[GAM] CuMn2S4 (Fd-3m): DOS within ~0.4 eV of EF = 0.495 states/eV per atom, DOS spin polarization near EF = 36.43 %, largest on-site spin moment = 3.467 Bohr magnetons
[rev-vdW-DF2] HfNbSnS6 (P312), sheet, 2 layers: DOS within ~0.2 eV of EF = 0.245 states/eV per atom
[HSEsol] V2W2CN3 (Fmm2), O-on-N substitution (O_N) (next to 4 V and 2 W), 1/9 substitution: DOS within ~0.4 eV of EF = 0.289 states/eV per atom
[optB88-vdW] LaPtGa2(001) surface (Cmcm), 8.6-Å-thick slab: workfunction = 3.98 eV
[PET-OMat-S (machine-learned potential)] Zr2TiN (P6_3/mmc): formation enthalpy = -0.86 eV per atom
[PET-OMAD-S (machine-learned potential)] Cu4Ag3In3Sn2 (Cm): mean atomic volume = 19.3 A^3/atom
[HSE06] Ti2NSb(10-10) surface (P6_3/mmc), 13.9-Å-thick slab: DOS within ~0.2 eV of EF = 0.487 states/eV per atom
[HSE06] RbCl2 (I4/mmm): formation enthalpy = -1.40 eV per atom
[r2SCAN+SOC] Y4Ge2N (I4/mmm), As-on-Ge substitution (AsGe), 1/10 substitution: DOS within ~0.4 eV of EF = 0.600 states/eV per atom
[HSE12s] CdHgS2 (P3m1), (11-20) surface, 8.3 Å film (remark: doubtful: it includes the strain energy of another functional's geometry): E_surf = 0.29 J/m^2
[r2SCAN] Pb3Sn2S4Se(100) surface (I4mm), 8.3-Å-thick slab: E_surf = 0.18 J/m^2
[PET-OMat-S (machine-learned potential)] MgY4Zn2Al (R-3m) (remark: without LO-TO splitting): highest optical phonon frequency at Γ = 242 1/cm
[HSE03] Mg4AuZn3(10-10) surface (R-3m), 6.6-Å-thick slab (remark: doubtful: it includes the strain energy of another functional's geometry): E_surf = 0.88 J/m^2
[PBEsol] Ca5MnSe6 (C2/m), neutral Mn interstitial, 36-atom cell: total magnetization of the cell = 18 Bohr magnetons, largest on-site spin moment = 4.405 Bohr magnetons
[LDA] Ca3WN3(0001) surface (P6_3/m), 7.5-Å-thick slab: DOS within ~0.2 eV of EF = 0.433 states/eV per atom
[PBEsol] Nb2Ni (I4/mcm), Mo-on-Nb substitution (MoNb), 1/16 substitution: substitution energy E_sub = 0.31 eV